First-principles data

quadruple perovskite HoCu3Fe4O12 by r2SCAN+U -> rms displacement along one axis at 298 K (Ho) 0.096 Å, rms displacement along one axis at 298 K (Cu) 0.060 Å, rms displacement along one axis at 298 K (Fe) 0.063 Å, rms displacement along one axis at 298 K (O) 0.075 Å
monoclinic lanthanum manganese zirconium sulfide (La2MnZrS6) (P2_1/c) by r2SCAN -> rms displacement along one axis at 298 K (La) 0.101 Å, rms displacement along one axis at 298 K (Mn) 0.108 Å, rms displacement along one axis at 298 K (Zr) 0.089 Å, rms displacement along one axis at 298 K (S) 0.098 Å
tetragonal ScGeNbO6 (P4_2nm) by r2SCAN -> rms displacement along one axis at 298 K (Sc) 0.069 Å, rms displacement along one axis at 298 K (Ge) 0.058 Å, rms displacement along one axis at 298 K (Nb) 0.060 Å, rms displacement along one axis at 298 K (O) 0.072 Å
hexagonal intermetallic PdBi (P6_3/mmc) by r2SCAN -> rms displacement along one axis at 298 K (Pd) 0.111 Å, rms displacement along one axis at 298 K (Bi) 0.104 Å
triclinic La2SiO4(CO3) (P-1) by r2SCAN -> rms displacement along one axis at 298 K (La) 0.076 Å, rms displacement along one axis at 298 K (Si) 0.068 Å, rms displacement along one axis at 298 K (C) 0.080 Å, rms displacement along one axis at 298 K (O) 0.097 Å
rhombohedral calcium bismuth telluride (CaBi2Te4) (R-3m) by r2SCAN+rVV10 -> rms displacement along one axis at 298 K (Ca) 0.110 Å, rms displacement along one axis at 298 K (Bi) 0.118 Å, rms displacement along one axis at 298 K (Te) 0.107 Å
monoclinic rubidium lithium vanadium chloride (Rb2LiVCl6) (C2/m) by r2SCAN+U -> rms displacement along one axis at 298 K (Rb) 0.179 Å, rms displacement along one axis at 298 K (Li) 0.175 Å, rms displacement along one axis at 298 K (V) 0.114 Å, rms displacement along one axis at 298 K (Cl) 0.162 Å
trigonal lithium lanthanum arsenide (Li3LaAs2) (P-3m1) by r2SCAN -> rms displacement along one axis at 298 K (Li) 0.140 Å, rms displacement along one axis at 298 K (La) 0.082 Å, rms displacement along one axis at 298 K (As) 0.088 Å